bare ruthenium(0001), inhibitor layer of methanethiol (bound by MeSH → CH3S* + ½ H2), surface cell area 1.57 nm²; rev-vdW-DF2//r2SCAN+rVV10 (remark: r2SCAN+rVV10 missed its lab check on layers' densities and losses); saturation coverage (until sites run out or further molecules gain over 1.8 eV less than the first) 6.3 molecules per nm²
a-SiO2 with 4.1 F/nm², inhibitor layer of (dimethylamino)trimethylsilane (bound by SiMe3(NMe2) → SiC3H9* + C2H6N*, opening a bond of the surface), surface cell area 1.45 nm²; rev-vdW-DF2//r2SCAN+rVV10 (remark: r2SCAN+rVV10 missed its lab check on layers' densities and losses; one more molecule would fit; one patch of a glass that a learned potential made; sensitive to the site; the slab has a lower form; this layer may not form); saturation coverage (until sites run out or further molecules gain over 1.5 eV less than the first) 0.7 molecules per nm²
bare molybdenum(110), inhibitor layer of pyridine (bound by pyridine → C5H4N* + ½ H2), surface cell area 1.54 nm²; r2SCAN+rVV10 (remark: this method missed its lab check on layers' densities and losses); saturation coverage (until sites run out or further molecules gain over 2.0 eV less than the first) 4.6 molecules per nm²
amorphous HfO2 with 6.7 OH per 100 Å² of surface, inhibitor layer of ethanol (bound by EtOH + OH* → C2H5O* + H2O), surface cell area 1.19 nm²; HSE06-D3(BJ)//r2SCAN+rVV10 (remark: r2SCAN+rVV10 missed its lab check on layers' densities and losses; one patch of a glass that a learned potential made); saturation coverage (until sites run out or further molecules gain over 0.7 eV less than the first) 5.9 molecules per nm²
bare copper(111), inhibitor layer of CF3COOH (bound by CF3COOH → C2O2F3* + ½ H2), surface cell area 1.48 nm²; RPBE//r2SCAN+rVV10 (remark: r2SCAN+rVV10 missed its lab check on layers' densities and losses); saturation coverage (until sites run out or further molecules gain over 0.5 eV less than the first) 4.0 molecules per nm²
bare NiSi(010), in the setting Pnma, whose b is the shortest axis, inhibitor layer of aniline (bound by aniline → C6H6N* + H*), 1.13 nm² cell; RPBE//r2SCAN+rVV10 (remark: r2SCAN+rVV10 missed its lab check on layers' densities and losses; the slab has a lower form); saturation coverage (until sites run out or further molecules gain over 1.0 eV less than the first) 1.8 molecules per nm²
bare tungsten(110), inhibitor layer of HCOOH (bound by HCOOH → CHO2* + ½ H2), surface cell area 1.48 nm²; optB88-vdW//r2SCAN+rVV10 (remark: r2SCAN+rVV10 missed its lab check on layers' densities and losses; its electronic state is in doubt; the full layer is bonded otherwise than a lone molecule); saturation coverage (until sites run out or further molecules gain over 1.8 eV less than the first) 7.4 molecules per nm²
hydroxylated hexagonal La2O3(0001), with 10.0 OH per nm², inhibitor layer of aniline (bound by aniline + OH* → C6H6N* + H2O), 1.20 nm² cell; r2SCAN+rVV10 (remark: this method missed its lab check on layers' densities and losses; sensitive to the site; the full layer is unfavourable at 200 °C and 100 Pa; the slab has a lower form); saturation coverage (until sites run out or further molecules gain over 0.6 eV less than the first) 3.3 molecules per nm²
m-ZrO2(-111) hydroxylated with 4.5 bridging OH nm⁻², inhibitor layer of acetylacetone (enol) (bound by Hacac + OH* → C5H7O2* + H2O), surface cell area 1.33 nm²; r2SCAN+rVV10 (remark: this method missed its lab check on layers' densities and losses); saturation coverage (until sites run out or further molecules gain over 1.0 eV less than the first) 3.0 molecules per nm²
amorphous Al2O3 with 7.2 OH per nm², inhibitor layer of CF3COOH (bound by CF3COOH + OH* → C2O2F3* + H2O), 1.11 nm² cell; HSE06-D3(BJ)//r2SCAN+rVV10 (remark: r2SCAN+rVV10 missed its lab check on layers' densities and losses; one patch of a glass that a learned potential made; the slab has a lower form); saturation coverage (until sites run out or further molecules gain over 0.9 eV less than the first) 3.6 molecules per nm²
bare TiN(100) slab, inhibitor layer of pyridine (bound by pyridine → C5H4N* + ½ H2), surface cell area 1.78 nm²; optB88-vdW//r2SCAN+rVV10 (remark: r2SCAN+rVV10 missed its lab check on layers' densities and losses; its electronic state is in doubt); saturation coverage (until sites run out or further molecules gain over 0.5 eV less than the first) 5.0 molecules per nm²
non-crystalline Si3N4 with 4.3 surface NH2 and 4.3 surface NH per square nanometer, inhibitor layer of pinacolborane (bound by HBpin + H* → BC6H12O2* + H2), surface cell area 1.16 nm²; HSE06-D3(BJ)//r2SCAN+rVV10 (remark: r2SCAN+rVV10 missed its lab check on layers' densities and losses; one patch of a glass that a learned potential made; the slab has a lower form); saturation coverage (until sites run out or further molecules gain over 0.5 eV less than the first) 1.7 molecules per nm²
wz-CoO(0001) with 5.7 bridging OH nm⁻², as a model of the native oxide on cobalt, inhibitor layer of aniline (bound by aniline + OH* → C6H6N* + H2O), surface cell area 1.40 nm²; rev-vdW-DF2//r2SCAN+rVV10 (remark: r2SCAN+rVV10 missed its lab check on layers' densities and losses; this method nearly closes the oxide's gap); saturation coverage (until sites run out or further molecules gain over 0.5 eV less than the first) 3.6 molecules per nm²
amorphous MoO3, OH coverage 4.1 nm⁻² (native MoOx model), inhibitor layer of butanal (bound by butanal → C4H8O*), surface cell area 1.46 nm²; r2SCAN+rVV10 (remark: this method missed its lab check on layers' densities and losses; one patch of a glass that a learned potential made; some protons have moved; this layer may not form); saturation coverage (until sites run out or further molecules gain over 0.5 eV less than the first) 4.8 molecules per nm²
amorphous Ta2O5 with 4.7 OH per 100 Å² of surface, inhibitor layer of bis(dimethylamino)dimethylsilane (bound by SiMe2(NMe2)2 + H* → SiC4H12N* + C2H7N), surface cell area 1.27 nm²; ωB97M-V//r2SCAN+rVV10 (remark: r2SCAN+rVV10 missed its lab check on layers' densities and losses; one patch of a glass that a learned potential made; the slab has a lower form); saturation coverage (until sites run out or further molecules gain over 1.0 eV less than the first) 3.1 molecules per nm²
bare platinum(111), inhibitor layer of butanethiol (bound by BuSH → C4H9S* + ½ H2), surface cell area 1.67 nm²; optB88-vdW//r2SCAN+rVV10 (remark: r2SCAN+rVV10 missed its lab check on layers' densities and losses); saturation coverage (until sites run out or further molecules gain over 1.7 eV less than the first) 6.0 molecules per nm²